Calculated properties

crystal & symmetry & system & functional & remark & highest-frequency Γ mode without LO–TO splitting [1/cm] \\
\hline
Rb2AsF5 & I4mm & on the lattice of Cs2AsF5 & r2SCAN & without LO-TO splitting & 603 \\
Pd2Cl5F3 & Cm & -3.6% biaxial strain in the (001) plane, other dimensions held & r2SCAN & without LO-TO splitting & 628 \\
TaCrSiC3 & P3m1 & - & HISS & without LO-TO splitting & 757 \\
LiCaSeCl & R3m & - & PBEsol & without LO-TO splitting & 365 \\